First-principles data

OFR2 predicts that Sc3Sn (Pm-3m) has an E_f of -0.4 eV/atom.